Computed values

According to QSGW, rocksalt TlCl (space group No. 225) (biaxially strained by +2% in the (110) plane) has a computed lowest direct bandgap of 4.231 eV. In experiments on unstrained TlCl (Pm-3m), the smallest direct gap is 3.42 eV.

At the GGA-PBEsol level, LiVOsSn (space group No. 216) shows a frequency of the lowest Γ-point optical mode (negative values denote imaginary frequencies) of 181.2 1/cm.

According to r²SCAN, La2Rh2PdSn3 (space group No. 38) (biaxially strained by +2% in the (001) plane) has an a of 4.626 Å, a length of lattice vector b of 4.445 Å, a length of lattice vector c of 18.66 Å, a D_calc of 8.188 g/cm3, an average nearest-neighbour interatomic distance of 2.815 Å and a d_min(La–first shell) of 3.371 Å.

According to GGA-PBEsol, Mn3Ga4 (space group No. 71) has a formation enthalpy of 0.01 eV atom⁻¹.

At the HSE06+D3(BJ) level, C10H4Bi2S2 (space group No. 14) shows a volume per atom of 13.6 Å³ per atom.

At the HSE level, SiGeC2 (space group No. 156) (under an applied pressure of 4 GPa) shows a computed electronic band gap of 2.60 eV.

At the GGA-PBEsol level, Nb3VO8 (space group No. 47) shows a DOS within ~0.4 eV of EF of 0.502 states/eV per atom, a spin polarization near the Fermi level of 38.71 % and a max. atomic spin moment ms of 1.630 μ_B.

According to LMBJ, YScIn2N4 (space group No. 119) (remark: doubtful) has a harmonic mean of the directional hole effective masses of 1.462 mₑ.

According to B3LYP, pyrochlore Sc2Si2O7 has a computed electronic band gap of 5.89 eV.

According to r²SCAN, 1T-TiTe2 (remark: doubtful: it includes the strain energy of another functional's geometry) has a formation enthalpy of -0.83 eV atom⁻¹. In experiments on it, the formation enthalpy is -50.9 kcal/mol.

According to GGA-PBEsol, Cu3AgAl3 (space group No. 1) (ordered, space group P1, 42% unlike pairs) has a DOS within ~0.4 eV of EF of 0.287 states/eV per atom and a relative energy taking the P1 atomic ordering with 50% unlike-species pairs as zero of 1.742 meV atom⁻¹.

According to HSE, TaNbCo4 (space group No. 164) (ordered, space group P-3m1, 62% unlike pairs) has a magnetic moment per atom of 1.53 μB/atom.

According to optB86b-vdW, PbMgS2 (space group No. 156) (under an applied pressure of 2 GPa) has a volume per atom of 26.8 Å³ per atom.

According to GGA-PBEsol, Rh2Pd3Pt3 (space group No. 21) has an optical reflectivity at a wavelength of 589 nm of 79.89 %, a refractive index n (λ = 589 nm) of 1.881, a 589 nm extinction coefficient of 5.396, a refractive index n (λ = 193 nm) of 1.025 and a 193 nm extinction coefficient of 1.570.

According to GGA-PBEsol, BaSnBi2 (space group No. 63) (biaxially strained by +2% in the (100) plane) has a DOS within ~0.2 eV of EF of 0.463 states/eV per atom, an E(ε) − E(0) of 3.523 meV atom⁻¹ and an average in-plane normal stress (+ tensile, − compressive) of 0.884 GPa.

According to GGA-PBEsol, KCO2H (space group Cmcm) (-1% biaxial strain in the (100) plane) has a harmonic mean of the directional hole effective masses of 2.357 mₑ, a median optical excitation energy of 11.95 eV, an E(ε) − E(0) of 0.466 meV atom⁻¹ and an average in-plane normal stress (+ tensile, − compressive) of -0.333 GPa.

At the GGA-PBEsol level, TiRhPtCu (space group No. 47) (under an applied pressure of 6 GPa) shows a DOS within ~0.2 eV of EF of 0.205 states/eV per atom and a Fermi velocity averaged over the Fermi surface of 4.169 10⁵ m/s.

At the r2SCAN+rVV10 level, CH6F6N3As (space group R-3m) (at 6 GPa) shows a volume per atom of 7.8 Å³ per atom.

At the AM05 level, LaZn2GaAl (space group No. 44) (biaxially strained by +1% in the (001) plane) shows a DOS within ~0.2 eV of EF of 0.298 states/eV per atom.

At the PET-OMat-S (machine-learned potential) level, Hf3Cu2AgS8 (space group No. 166) shows a formation enthalpy of -1.04 eV atom⁻¹.

At the rev-vdW-DF2 level, Hf5Se9Te (space group No. 156) (biaxially strained by +1% in the (0001) plane) shows a volume per atom of 25.7 Å³ per atom.

At the MS1 level, W3Co2Cu3 (space group No. 189) (remark: doubtful: it includes the strain energy of another functional's geometry) shows a formation enthalpy of 0.31 eV atom⁻¹.

According to GGA-PBEsol, Ta5Fe (space group Cmmm) has a volume per atom of 16.4 Å³ per atom.

According to MVS, Pb3CdTe4 (space group P-43m) (on the lattice of Pb3ZnTe4) has a computed electronic band gap of 0.85 eV.